Simulation summary

When RbKMg₂F₆ in Fm-3m is calculated with r2SCAN, the clamped-ion permittivity ε_∞ computed with the r2SCAN functional is 2.08.

We ran r2SCAN on neodymium(III) oxide in Cmc2₁ and found that its ρ_calc is 7.05 g/cm^3 and its signed distance to the hull of all other phases (positive above) is 27 meV/atom. Experimentally, Nd2O3 (P-3m1) has a density of 7.31 g/cm³.

When radium azide in C2/m is calculated with PBEsol, on the structure from r2SCAN, of the electrons alone, the refractive index n (PBEsol) is 1.704 and the birefringence Δn calculated with PBEsol is 0.492.

When lithium aluminum oxide in P4₁2₁2 is calculated with HSE06, the calculated minimum direct band gap is 6.55 eV.